DFT results

With HSE06, we obtain for Y3Ta2N5O2 (space group I4/mmm) (under an applied pressure of 10 GPa) a calculated direct gap Eg,dir of 1.339 eV. With HSE06+BSE, we obtain for HfO2 (space group Pca21) (+1.12% shear strain between [010] and [001]) a lowest direct exciton binding energy of 0.600 eV, an EX (lowest bright state) of 5.750 eV and a n(589 nm) with excitonic effects of 2.246. Experimentally, unstrained HfO2 (phase not stated) has a refractive index of 1.95 (infrared). With PBEsol, we obtain for Mo4Co2NiPt intermetallic (space group Pmm2) a lowest optical-branch frequency at the BZ center (negative for an imaginary mode) of 44.99 cm-1. Calculations on Al4C2SSe (space group I-4) with SOGGA yield a lowest optical-branch frequency at the BZ center (negative for an imaginary mode) of 152.9 cm-1. Calculations on Sn2C9Si5 (space group R3m) with GFN1-xTB (tight binding) (remark: doubtful: it relaxed to a cell whose proportions differ from the given one's by over 8%) yield a volume of 11.7 Å³ per atom. With HSE06, we obtain for CsH3Cu2S2O10 (space group C2/m) (remark: doubtful: the k-points may have missed a band edge, or a crossing of bands) a calculated bandgap energy of 0.16 eV. With PET-OMat-S (machine-learned potential), we obtain for B4N2PBi (space group Cm) (remark: without LO-TO splitting) a highest-frequency Γ mode without LO–TO splitting of 1225 cm-1. Calculations on Mn4CdGaC2 (space group P-6m2) with SCAN yield a calculated bandgap energy of 0.00 eV. Calculations on AsS2 (space group C2/m) ([010] axis strained by +2%, remaining dimensions unchanged) with DSH yield a calculated bandgap energy of 1.56 eV. Calculations on C2H6Zn (space group P21/c) (at 6 GPa) with HSE06+D3 yield a volume of 7.3 Å³ per atom. Calculations on Nb3Cr intermetallic (space group Immm) with r2SCAN yield a volume of 16.4 Å³ per atom. Calculations on Sc4AsS4 (space group C2/m) (under uniaxial strain of +3% in the [100] direction) with MACE-MPA-0 (machine-learned potential) yield a volume of 21.0 Å³ per atom. Calculations on the silver manganese sulfide AgMnS2 (space group P6_3/mmc) with rMS-RPBEl yield a total magnetic moment per atom of 0.50 Bohr magnetons per atom. With SevenNet-0 (machine-learned potential), we obtain for Pt4Cd3Al (space group I4/mmm) an enthalpy of formation of -0.47 eV/atom. With r2SCAN, we obtain for the strontium magnesium silver arsenide Sr3Mg2Ag2As4 (space group P-3m1) a VRH shear modulus G of 37.28 GPa, a Young's modulus E in the Hill approximation of 91.14 GPa, a C11 of 120.6 GPa, a C12 of 39.99 GPa and a C13 of 25.45 GPa. Calculations on Cr2B (space group Fddd) (+3.6% biaxial strain in the (001) plane) with HSE06 yield an electronic density of states near the Fermi level (within about 0.4 eV) of 0.498 states/eV per atom, a strain-induced change in total energy of 48.93 meV per atom and a mean biaxial stress (tension positive) of 22.57 GPa.